DFT results

Q: What does rVV10 give for a 2D sheet of TaHf3S2Se6 (#10) (1-layer) (remark: doubtful)?
A: The density of states within about 0.2 eV of the Fermi level is 0.400 states/eV per atom.

Q: What does EAM (force field) give for NiAl8MoTiTa (#156) (remark: doubtful: it relaxed to a cell whose proportions differ from the given one's by over 8%)?
A: The volume is 16.4 Å³ per atom.

Task: estimate the optPBE-vdW result for the (001) surface of Sr3Au2Ge2 (C2/m) (21.7 Å film) (remark: doubtful: it includes the strain energy of another functional's geometry).
Answer: surface energy 0.83 J/m²

Task: estimate the r2SCAN+SOC result for Al2PdPt8(001) (#12) (11.9 Å slab).
Answer: density of states within about 0.2 eV of the Fermi level 0.782 states/eV per atom

Q: What does PBEsol give for Ir(Fe) in FeLa2LiO6 (#148) (1 out of 4) (remark: not the ground state)?
A: The substitution energy is 1.96 eV.

Task: estimate the r2SCAN result for Bi substituting for Si in Nb3Si2 (P4/mbm) (1 in 12).
Answer: lattice constant a 6.790 Å, lattice constant c 3.547 Å, mean distance from the doped site to its 9 nearest neighbours 2.802 Å and change in volume per atom 2.945 %

Task: estimate the HSE06 result for RhRuSr2O6 (#148).
Answer: calculated widest gap near the Fermi level 1.318 eV, calculated gap between filled and empty levels 1.318 eV and largest spin moment on one atom 2.022 μB

Q: What does HSE06 give for SrSnS3 (R-3)?
A: The formation energy is -1.13 eV per atom.